Compound  Symmetry  Case  Theory  E_vac − E_CBM [eV]
LaIr3Si7 (0001)  R-3c, No. 167  3 Si termination above Ir3Si, from the bulk band edges  r2SCAN  4.8
actinium chloride (AcCl3)  P63/m, No. 176  (10-10) surface plane, Cl termination above Cl and Ac, from the bulk band edges  r2SCAN+rVV10  2.6